Computed values

ordered In$_{0.5}$Al$_{0.5}$O [#61], (011) surface, alternative slab cut | r2SCAN meta-GGA | γ$_{surf}$ 0.69 J/m2
Mg2Si2AsP3 [C2], (30-1) surface | r2SCAN meta-GGA | γ$_{surf}$ 0.86 J/m2
Sr$_{2}$Mg$_{12}$Pt$_{7}$ [#174], (12$\bar{3}$0) surface | r2SCAN meta-GGA | γ$_{surf}$ 1.00 J/m2
C15 CaPt$_{2}$ [#227], (331) surface | DFT (PBEsol) | γ$_{surf}$ 1.54 J/m2
Mg$_{2}$IrAl$_{3}$ [#194], (20$\bar{2}$1) surface | r2SCAN meta-GGA | γ$_{surf}$ 1.26 J/m2
MnSb$_{3}$ [#204], (100) surface | r2SCAN meta-GGA | γ$_{surf}$ 0.53 J/m2
Ta$_{5}$W$_{3}$ [#123], (113) surface | r2SCAN meta-GGA | γ$_{surf}$ 3.24 J/m2
Sc$_{6}$Se$_{2}$S [#14], (10$\bar{3}$) surface | r2SCAN meta-GGA | γ$_{surf}$ 1.07 J/m2
Pd$_{13}$Sn$_{2}$ [#2], (02$\bar{3}$) surface | RPBE | γ$_{surf}$ 1.01 J/m2
Fe$_{2}$Si [#164], (0001) surface | r2SCAN meta-GGA | γ$_{surf}$ 1.76 J/m2
CdCrO$_{4}$ [#88], (001) surface, spin-unpolarized | r2SCAN meta-GGA | γ$_{surf}$ 0.40 J/m2
SrAg$_{2}$Au [#139], (114) surface | DFT (PBEsol) (remark: perhaps lowered by a distortion) | γ$_{surf}$ 0.47 J/m2
Ba$_{2}$Ca(BO$_{3}$)$_{2}$ [#12], (001) surface | r2SCAN meta-GGA | γ$_{surf}$ 0.42 J/m2
BaPt$_{3}$Cu$_{2}$ [#191], (21$\bar{3}$0) surface | r2SCAN meta-GGA | γ$_{surf}$ 1.47 J/m2
Mn$_{2}$CoAl [#216], (331) surface | r2SCAN meta-GGA | γ$_{surf}$ 2.36 J/m2
Ni5B2 [C2/c], (100) surface, no spin | RPBE | γ$_{surf}$ 2.19 J/m2
Y$_{4}$PtSe$_{3}$ [#139], (001) surface | r²SCAN+rVV10 | γ$_{surf}$ 0.89 J/m2
Th$_{2}$Al [#140], (321) surface | r2SCAN meta-GGA | γ$_{surf}$ 1.31 J/m2
Sr4Bi3 [I-43d], (310) surface | DFT (PBEsol) | γ$_{surf}$ 0.56 J/m2
Lu2MgSe4 [Fd-3m], (100) surface | r2SCAN meta-GGA | γ$_{surf}$ 0.57 J/m2
Y$_{8}$Sc$_{7}$CrO$_{24}$ [#2], (021) surface | r2SCAN meta-GGA | γ$_{surf}$ 1.37 J/m2
Cu$_{2}$HgSnSe$_{3}$S [#8], (110) surface | r²SCAN+rVV10 | γ$_{surf}$ 0.52 J/m2
ZrV$_{3}$O$_{9}$ [#9], (110) surface | r²SCAN+U | γ$_{surf}$ 0.68 J/m2
LaGeBi [#63], (021) surface | r2SCAN meta-GGA | γ$_{surf}$ 0.62 J/m2
Y$_{4}$TeS$_{2}$ [#63], (001) surface | r²SCAN+rVV10 | γ$_{surf}$ 0.95 J/m2
Sc6IrAg5 [Cmmm], (021) surface | r2SCAN meta-GGA | γ$_{surf}$ 1.29 J/m2
AgCd$_{2}$InSe$_{4}$ [#121], (101) surface | r²SCAN+rVV10 | γ$_{surf}$ 0.51 J/m2
ZrPd$_{2}$Cu [#59], (001) surface | r2SCAN meta-GGA | γ$_{surf}$ 1.50 J/m2
Ga$_{2}$SiSe [#33], (210) surface | r2SCAN meta-GGA | γ$_{surf}$ 0.66 J/m2
Na$_{2}$TiO$_{3}$ [#15], (13$\bar{3}$) surface | r2SCAN meta-GGA | γ$_{surf}$ 0.57 J/m2
Mg$_{2}$InSbN$_{4}$ [#7], (001) surface | r²SCAN+rVV10 (remark: may be polar) | γ$_{surf}$ 2.12 J/m2
InSnSe3 [P-31m], (10-13) surface | r²SCAN+rVV10 | γ$_{surf}$ 0.26 J/m2